{"compound": "MgS2", "space_group": "R-3m", "method": "DFT-r2SCAN", "mass density [g/cm^3]": 2.39, "decomposition energy ΔE_d (compound minus competing phases) [meV atom⁻¹]": 118, "cohesive energy (E_coh) [eV/atom]": 3.54}
{"compound": "barium cadmium silicide BaCdSi", "space_group": "P63/mmc", "method": "DFT-r2SCAN", "mass density [g/cm^3]": 5.15, "decomposition energy ΔE_d (compound minus competing phases) [meV atom⁻¹]": -6, "cohesive energy (E_coh) [eV/atom]": 3.03, "DOS at the Fermi level [per eV per atom]": 0.12}
{"compound": "Hg5Cl4", "space_group": "C2/m", "method": "DFT-r2SCAN", "mass density [g/cm^3]": 7.42, "decomposition energy ΔE_d (compound minus competing phases) [meV atom⁻¹]": 11, "cohesive energy (E_coh) [eV/atom]": 1.45}
{"compound": "tantalum niobium oxide TaNb2O3", "space_group": "P4/mmm", "system": "compare: mixture", "method": "LDA against the same mixture", "LDA energy relative to the mixture of competing phases [meV atom⁻¹]": -10}